zinc vanadium oxide (ZnV2O4) [P1] was studied in r2SCAN+U shifted to the HSE06 gap, where its calculated offset of the absorption onset above the band gap equals 0.15 eV, its direct absorption onset at α = 10 μm⁻¹ equals 3.01 eV, its direct absorption coefficient at 589 nm equals 0.00 per μm and its ideal solar cell efficiency for a 0.5 μm thick absorber with direct absorption only equals 8.9 %. Within r2SCAN, Ca5Ag4 [C2/m] is found to have a minimum Ag–Ag interatomic distance of 2.82 angstrom and a closest Ca–Ag contact distance of 3.05 angstrom. Within r2SCAN+rVV10, silver tantalum telluride (AgTa2Te4) [Pm] is found to have a resistivity–mean free path product along the worst axis of 69.6 ×10⁻¹⁶ Ω m². Within r2SCAN+rVV10, WOCl4 [I4] is found to have an average partial charge on tungsten by Bader partitioning of 2.71 e, an average partial charge on oxygen by Bader partitioning of -0.97 e and an average partial charge on chlorine by Bader partitioning of -0.43 e.